Computed values

formula; symmetry; method; result
lanthanum palladium phosphide (LaPd5P2); Immm; DFT (r2SCAN); "La 5d partial density of states at the Fermi level per eV per La atom 0.43; La 4f partial density of states at the Fermi level per eV per La atom 0.083; Pd 4d partial density of states at the Fermi level per eV per Pd atom 0.35; P 3p partial density of states at the Fermi level per eV per P atom 0.48"
RuPt2; Immm; DFT (r2SCAN); "Ru 4d partial density of states at the Fermi level per eV per Ru atom 1.75; Pt 5d partial density of states at the Fermi level per eV per Pt atom 0.91"
Ni2RhPt3; P4/mmm; DFT (r2SCAN); "Ni 3d partial density of states at the Fermi level per eV per Ni atom 1.21; Rh 4d partial density of states at the Fermi level per eV per Rh atom 1.31; Pt 5d partial density of states at the Fermi level per eV per Pt atom 0.57"
ScCo2Ge4; Pnma; DFT (r2SCAN); "Sc 3d partial density of states at the Fermi level per eV per Sc atom 0.34; Co 3d partial density of states at the Fermi level per eV per Co atom 0.39; Ge 4s partial density of states at the Fermi level per eV per Ge atom 0.026; Ge 4p partial density of states at the Fermi level per eV per Ge atom 0.14"
Ca-Cu-In compound Ca11Cu4In9; Cmmm; DFT (r2SCAN); "Ca 3d partial density of states at the Fermi level per eV per Ca atom 0.40; Cu 3d partial density of states at the Fermi level per eV per Cu atom 0.045; In 5s partial density of states at the Fermi level per eV per In atom 0.034; In 5p partial density of states at the Fermi level per eV per In atom 0.41"
lanthanum copper aluminum silicide (LaCu2Al4Si); P4/nmm; DFT (r2SCAN); "La 5d partial density of states at the Fermi level per eV per La atom 0.27; La 4f partial density of states at the Fermi level per eV per La atom 0.092; Cu 3d partial density of states at the Fermi level per eV per Cu atom 0.049; Al 3p partial density of states at the Fermi level per eV per Al atom 0.14; Si 3p partial density of states at the Fermi level per eV per Si atom 0.18"
Ca6Pb2N; Fm-3m; DFT (r2SCAN); "Ca 3d partial density of states at the Fermi level per eV per Ca atom 0.001; Pb 6s partial density of states at the Fermi level per eV per Pb atom 0.00; Pb 6p partial density of states at the Fermi level per eV per Pb atom 0.008; N 2p partial density of states at the Fermi level per eV per N atom 0.00"
AsPu2S; R-3m; DFT (r2SCAN); "Pu 6d partial density of states at the Fermi level per eV per Pu atom 0.16; Pu 5f partial density of states at the Fermi level per eV per Pu atom 3.15; As 4s partial density of states at the Fermi level per eV per As atom 0.001; As 4p partial density of states at the Fermi level per eV per As atom 0.058; S 3p partial density of states at the Fermi level per eV per S atom 0.052"
calcium magnesium gold antimonide (CaMgAu2Sb2); Pm; DFT (r2SCAN); "Ca 3d partial density of states at the Fermi level per eV per Ca atom 0.025; Au 5d partial density of states at the Fermi level per eV per Au atom 0.012; Sb 5s partial density of states at the Fermi level per eV per Sb atom 0.014; Sb 5p partial density of states at the Fermi level per eV per Sb atom 0.044"
Au3Ge; Pmm2; DFT (r2SCAN); "Au 5d partial density of states at the Fermi level per eV per Au atom 0.10; Ge 4s partial density of states at the Fermi level per eV per Ge atom 0.081; Ge 4p partial density of states at the Fermi level per eV per Ge atom 0.47"
Ca-Cu-Zn compound CaCuZn6; P4/mmm; DFT (r2SCAN); "Ca 3d partial density of states at the Fermi level per eV per Ca atom 0.57; Cu 3d partial density of states at the Fermi level per eV per Cu atom 0.065; Zn 3d partial density of states at the Fermi level per eV per Zn atom 0.007"
Sc-Cu-Au-Sn compound Sc2CuAuSn2; Pm; DFT (r2SCAN); "Sc 3d partial density of states at the Fermi level per eV per Sc atom 0.21; Cu 3d partial density of states at the Fermi level per eV per Cu atom 0.013; Au 5d partial density of states at the Fermi level per eV per Au atom 0.010; Sn 5s partial density of states at the Fermi level per eV per Sn atom 0.001; Sn 5p partial density of states at the Fermi level per eV per Sn atom 0.049"
Ti2Ru4Ga3; P-3m1; DFT (r2SCAN); "Ti 3d partial density of states at the Fermi level per eV per Ti atom 0.18; Ru 4d partial density of states at the Fermi level per eV per Ru atom 0.33; Ga 4s partial density of states at the Fermi level per eV per Ga atom 0.038; Ga 4p partial density of states at the Fermi level per eV per Ga atom 0.093"
Sr-Ag-Sn compound Sr2AgSn; P4/mmm; DFT (r2SCAN); "Sr 4d partial density of states at the Fermi level per eV per Sr atom 0.35; Ag 4d partial density of states at the Fermi level per eV per Ag atom 0.023; Sn 5s partial density of states at the Fermi level per eV per Sn atom 0.030; Sn 5p partial density of states at the Fermi level per eV per Sn atom 0.68"
MnIrSi; P-62m; DFT (r2SCAN); "Mn 3d partial density of states at the Fermi level per eV per Mn atom 0.28; Ir 5d partial density of states at the Fermi level per eV per Ir atom 0.22; Si 3p partial density of states at the Fermi level per eV per Si atom 0.16"
Y6Zn2In; Immm; DFT (r2SCAN); "Y 4d partial density of states at the Fermi level per eV per Y atom 0.89; Zn 3d partial density of states at the Fermi level per eV per Zn atom 0.015; In 5s partial density of states at the Fermi level per eV per In atom 0.024; In 5p partial density of states at the Fermi level per eV per In atom 0.27"
strontium palladium germanide (SrPd3Ge2); Imma; DFT (r2SCAN); "Sr 4d partial density of states at the Fermi level per eV per Sr atom 0.45; Pd 4d partial density of states at the Fermi level per eV per Pd atom 0.22; Ge 4s partial density of states at the Fermi level per eV per Ge atom 0.066; Ge 4p partial density of states at the Fermi level per eV per Ge atom 0.37"
C2GeInMn4; P-6m2; DFT (r2SCAN); "Mn 3d partial density of states at the Fermi level per eV per Mn atom 0.47; In 5s partial density of states at the Fermi level per eV per In atom 0.028; In 5p partial density of states at the Fermi level per eV per In atom 0.10; Ge 4s partial density of states at the Fermi level per eV per Ge atom 0.008; Ge 4p partial density of states at the Fermi level per eV per Ge atom 0.082; C 2p partial density of states at the Fermi level per eV per C atom 0.056"
Zr-Au-Zn compound ZrAu2Zn3; P6/mmm; DFT (r2SCAN); "Zr 4d partial density of states at the Fermi level per eV per Zr atom 0.96; Au 5d partial density of states at the Fermi level per eV per Au atom 0.078; Zn 3d partial density of states at the Fermi level per eV per Zn atom 0.006"
Y-Ir-Ga compound YIrGa5; P4/mmm; DFT (r2SCAN); "Y 4d partial density of states at the Fermi level per eV per Y atom 0.29; Ir 5d partial density of states at the Fermi level per eV per Ir atom 0.28; Ga 4s partial density of states at the Fermi level per eV per Ga atom 0.044; Ga 4p partial density of states at the Fermi level per eV per Ga atom 0.19"
NiPdPtSn; P4/nmm; DFT (r2SCAN); "Ni 3d partial density of states at the Fermi level per eV per Ni atom 0.66; Pd 4d partial density of states at the Fermi level per eV per Pd atom 0.25; Pt 5d partial density of states at the Fermi level per eV per Pt atom 0.39; Sn 5s partial density of states at the Fermi level per eV per Sn atom 0.054; Sn 5p partial density of states at the Fermi level per eV per Sn atom 0.30"
yttrium iron silicide (YFe4Si); Cmmm; DFT (r2SCAN); "Y 4d partial density of states at the Fermi level per eV per Y atom 0.46; Fe 3d partial density of states at the Fermi level per eV per Fe atom 0.43; Si 3p partial density of states at the Fermi level per eV per Si atom 0.19"
calcium chromium cobalt phosphide (CaCrCoP2); I-4m2; DFT (r2SCAN); "Ca 3d partial density of states at the Fermi level per eV per Ca atom 0.19; Cr 3d partial density of states at the Fermi level per eV per Cr atom 0.52; Co 3d partial density of states at the Fermi level per eV per Co atom 0.79; P 3p partial density of states at the Fermi level per eV per P atom 0.23"
Hf-Al compound Hf2Al; P63/mmc; DFT (r2SCAN); "Hf 5d partial density of states at the Fermi level per eV per Hf atom 0.96; Al 3p partial density of states at the Fermi level per eV per Al atom 0.21"